Q: What does r2SCAN give for Sr2AgO2Cl in R-3m?
A: The conduction-band density-of-states effective mass is 0.74 m_0, the CB effective density of states at 300 K is 1.6e+19 cm⁻³, the energy distance from the lowest conduction band to the next is 1.65 eV, the hole effective mass is 7.2 m_0, the m*<sub>DOS</sub>,h is 27 m_0 and the effective density of states for holes at T = 300 K is 3.4e+21 cm⁻³.

Q: What does r²SCAN+rVV10 give for RbCeMgTe<sub>3</sub> in Cmcm, orthorhombic?
A: The conduction-band density-of-states effective mass is 21 m_0, the CB effective density of states at 300 K is 2.4e+21 cm⁻³, the energy offset of the next same-spin conduction band is 0.00 eV, the m*<sub>DOS</sub>,h is 28 m_0, the effective density of states for holes at T = 300 K is 3.8e+21 cm⁻³ and the E(VB) − E(VB−1) in the spin channel of the valence-band maximum is 0.00 eV.

Q: What does r2SCAN give for K3PuNb2O9 (potassium plutonium niobium oxide) in P-3m1?
A: The conduction-band density-of-states effective mass is 25 m_0, the CB effective density of states at 300 K is 3.2e+21 cm⁻³, the energy offset of the next same-spin conduction band is 0.38 eV, the hole effective mass is 5.7 m_0, the m*<sub>DOS</sub>,h is 7.0 m_0 and the effective density of states for holes at T = 300 K is 4.7e+20 cm⁻³.

Task: estimate the r²SCAN+rVV10 result for TlUBr<sub>6</sub> in Cc, monoclinic.
Answer: conduction-band density-of-states effective mass 8.9 m_0, CB effective density of states at 300 K 6.7e+20 cm⁻³, energy offset of the next same-spin conduction band 0.03 eV, m*<sub>DOS</sub>,h 22 m_0, effective density of states for holes at T = 300 K 2.5e+21 cm⁻³ and E(VB) − E(VB−1) in the spin channel of the valence-band maximum 0.40 eV

Q: What does r²SCAN+rVV10 give for SeBr<sub>3</sub>Cl in Pmn2<sub>1</sub>, orthorhombic?
A: The conduction-band density-of-states effective mass is 3.1 m_0, the CB effective density of states at 300 K is 1.4e+20 cm⁻³, the energy distance from the lowest conduction band to the next is 0.10 eV, the hole effective mass is 1.2 m_0, the m*<sub>DOS</sub>,h is 3.1 m_0 and the effective density of states for holes at T = 300 K is 1.4e+20 cm⁻³.

Task: estimate the r2SCAN result for Ac<sub>2</sub>CuP<sub>2</sub>O in C2/m, monoclinic.
Answer: conduction-band density-of-states effective mass 0.71 m_0, CB effective density of states at 300 K 1.5e+19 cm⁻³, energy distance from the lowest conduction band to the next 0.68 eV, hole effective mass 0.57 m_0, m*<sub>DOS</sub>,h 1.6 m_0 and effective density of states for holes at T = 300 K 4.9e+19 cm⁻³

Q: What does r2SCAN give for KBe4SbO7 in P63mc?
A: The conduction-band density-of-states effective mass is 0.71 m_0, the CB effective density of states at 300 K is 1.5e+19 cm⁻³, the energy distance from the lowest conduction band to the next is 0.03 eV, the hole effective mass is 4.1 m_0, the m*<sub>DOS</sub>,h is 5.9 m_0 and the effective density of states for holes at T = 300 K is 3.6e+20 cm⁻³.

Task: estimate the r²SCAN+U result for Ba2TiO3F in P4/nmm.
Answer: conduction-band density-of-states effective mass 2.4 m_0, CB effective density of states at 300 K 9.1e+19 cm⁻³, energy offset of the next same-spin conduction band 0.00 eV, hole effective mass 8.8 m_0, m*<sub>DOS</sub>,h 12 m_0 and effective density of states for holes at T = 300 K 1e+21 cm⁻³

Q: What does r²SCAN+rVV10 give for C<sub>6</sub>H<sub>20</sub>FeN<sub>14</sub>O<sub>8</sub> in P-1, triclinic?
A: The conduction-band density-of-states effective mass is 16 m_0, the CB effective density of states at 300 K is 1.6e+21 cm⁻³, the energy offset of the next same-spin conduction band is 0.16 eV, the energy separation to the opposite-spin conduction band minimum is 0.20 eV, the m*<sub>DOS</sub>,h is 13 m_0 and the effective density of states for holes at T = 300 K is 1.1e+21 cm⁻³.

Task: estimate the r²SCAN+U result for Na3CrF6 in P21/c.
Answer: conduction-band density-of-states effective mass 11 m_0, CB effective density of states at 300 K 8.9e+20 cm⁻³, energy offset of the next same-spin conduction band 0.00 eV, energy separation to the opposite-spin conduction band minimum 0.81 eV, hole effective mass 27 m_0 and m*<sub>DOS</sub>,h 14 m_0

Q: What does r²SCAN+rVV10 give for LiPb<sub>2</sub>GaBr<sub>6</sub> in R3, rhombohedral?
A: The conduction-band density-of-states effective mass is 3.4 m_0, the CB effective density of states at 300 K is 1.5e+20 cm⁻³, the energy distance from the lowest conduction band to the next is 0.05 eV, the hole effective mass is 2.5 m_0, the m*<sub>DOS</sub>,h is 3.3 m_0 and the effective density of states for holes at T = 300 K is 1.5e+20 cm⁻³.

Task: estimate the r²SCAN+rVV10 result for PdPuCl<sub>6</sub> in C2/m, monoclinic.
Answer: conduction-band density-of-states effective mass 15 m_0, CB effective density of states at 300 K 1.4e+21 cm⁻³, energy offset of the next same-spin conduction band 0.04 eV, hole effective mass 2.3 m_0, m*<sub>DOS</sub>,h 9.7 m_0 and effective density of states for holes at T = 300 K 7.6e+20 cm⁻³

Q: What does r²SCAN+rVV10 give for KMnVTe3 in P21/m?
A: The conduction-band density-of-states effective mass is 10 m_0, the CB effective density of states at 300 K is 7.9e+20 cm⁻³, the energy offset of the next same-spin conduction band is 0.00 eV, the hole effective mass is 0.64 m_0, the m*<sub>DOS</sub>,h is 2.3 m_0 and the effective density of states for holes at T = 300 K is 8.9e+19 cm⁻³.

Q: What does r2SCAN give for PdPO4·H2O in C2/c?
A: The conduction-band density-of-states effective mass is 7.1 m_0, the CB effective density of states at 300 K is 4.7e+20 cm⁻³, the energy offset of the next same-spin conduction band is 0.00 eV, the hole effective mass is 4.2 m_0, the m*<sub>DOS</sub>,h is 6.5 m_0 and the effective density of states for holes at T = 300 K is 4.2e+20 cm⁻³.

Q: What does r²SCAN+U+rVV10 give for KLiFe2Br8 in P-3?
A: The conduction-band density-of-states effective mass is 15 m_0, the CB effective density of states at 300 K is 1.5e+21 cm⁻³, the energy offset of the next same-spin conduction band is 0.00 eV, the hole effective mass is 4.2 m_0, the m*<sub>DOS</sub>,h is 5.8 m_0 and the effective density of states for holes at T = 300 K is 3.5e+20 cm⁻³.

Task: estimate the r2SCAN result for Ca<sub>7</sub>SiN<sub>6</sub> in Pbcn, orthorhombic.
Answer: conduction-band density-of-states effective mass 0.46 m_0, CB effective density of states at 300 K 7.8e+18 cm⁻³, energy distance from the lowest conduction band to the next 0.40 eV, hole effective mass 3.4 m_0, m*<sub>DOS</sub>,h 4.0 m_0 and effective density of states for holes at T = 300 K 2e+20 cm⁻³